First-principles data

Within r²SCAN, ω-niobium in P6/mmm, #191 is found to have a N(E) within ~0.4 eV of EF of 0.966 states/eV per atom and a highest zone-center phonon frequency of the computed cell of 251.2 1/cm.
CaMg2La in Immm was studied in AM05, where its N(E) within ~0.4 eV of EF equals 0.910 states/eV per atom.
Within HSE, Cu1 Sn1 in P2/m, #10 is found to have a N(E) within ~0.4 eV of EF of 0.312 states/eV per atom.
LaYPd2 in Pm was studied in r²SCAN, where its N(E) within ~0.4 eV of EF equals 0.659 states/eV per atom.
Within LAK, rock-salt indium arsenide is found to have a N(E) within ~0.4 eV of EF of 0.507 states/eV per atom.
Within vdW-DF-cx, Nb6CN5 in P-3m1 is found to have a N(E) within ~0.4 eV of EF of 0.454 states/eV per atom.
MoWV8 in P-1 was studied in rev-vdW-DF2, where its N(E) within ~0.4 eV of EF equals 1.367 states/eV per atom.
Within GGA-PBEsol, Pt3 Sc2 Zr1 in Immm, #71 is found to have a N(E) within ~0.4 eV of EF of 0.505 states/eV per atom.
S2 Sn2 Te1 in C2/m, #12 was studied in rev-vdW-DF2, where its N(E) within ~0.4 eV of EF equals 0.425 states/eV per atom.
MnVCo6Ga4 in C2/m was studied in optB86b-vdW, where its N(E) within ~0.4 eV of EF equals 0.654 states/eV per atom, its near-EF spin polarization equals 29.06 % and its largest atomic spin magnetic moment equals 2.899 Bohr magnetons.
Within r²SCAN, Cu6Ag2Ge in Imm2 is found to have a N(E) within ~0.4 eV of EF of 0.281 states/eV per atom, a highest zone-center phonon frequency of the computed cell of 208.8 1/cm and a Cu₈Ge–Ag₈Ge mixing energy (I4/mmm endmembers as reference) of 82.84 meV/atom.
Within r²SCAN+D3(BJ), Se2 Sn1 Te2 Zr1 in Pm, #6 is found to have a N(E) within ~0.4 eV of EF of 0.274 states/eV per atom and a highest zone-center phonon frequency of the computed cell of 237.4 1/cm.